r²SCAN run on SnF3 in Fm-3m finished: computed Eg (direct) = 3.908 eV
HSE06 run on Hg3Zn2Te5 in C2, (100) surface, 10.0 Å film finished: computed Eg (direct) = 2.003 eV